Simulation summary

* InAl4N5 (space group R-3m), at 8 GPa: DFT (r2SCAN) softest optical mode frequency at q = 0 (negative if unstable) 128.8 cm^-1, average lattice thermal conductivity at 300 K 24.99 W m⁻¹ K⁻¹, lattice thermal conductivity perpendicular to the c axis at 300 K 29.62 W m⁻¹ K⁻¹, lattice thermal conductivity κL along c at 300 K 15.73 W m⁻¹ K⁻¹, directionally averaged lattice thermal conductivity at 300 K without isotope scattering 25.03 W m⁻¹ K⁻¹
* NaAlP2Se3S3 (space group P1): PET-MAD-S 1.6+D3(BJ) (machine-learned potential) bulk modulus 28 GPa